Computed values

BH₂ adsorbed on Mo(321) already carrying 7.2 Br adatoms per square nanometre, slab area 1.11 × 10⁻¹⁴ cm² per cell; rev-vdW-DF2; nearest surface Mo distance from adsorbate B 2.22 angstrom; nearest surface Mo distance from adsorbate H 1.92 angstrom; length of the longest B-H bond within the adsorbed species 1.45 angstrom